Computed values

DFT (PBEsol) gives Pb₂STe (#166) (ordered, space group R3̄m, 38% unlike pairs) an E_rel (reference: R3̄m ordering, 25% unlike pairs) of -0.400 meV per atom.

r2SCAN meta-GGA gives SnGeSeTe (#160) an E_rel (reference: R3̄m ordering, 25% unlike pairs) of -29.34 meV per atom.